Simulation summary

| crystal | symmetry | functional | number of electrons in occupied 4d states per Rh atom | band center ε_4d − EF of occupied Rh states [eV] | number of electrons in occupied 4s states per Ga atom | band center ε_4s − EF of occupied Ga states [eV] | number of electrons in occupied 4p states per Ga atom | band center ε_4p − EF of occupied Ga states [eV] |
|---|---|---|---|---|---|---|---|---|
| Sr3Rh4Ga4 | I-43m | DFT-r2SCAN | 8.5 | -2.36 | 1.4 | -6.46 | 2.3 | -2.36 |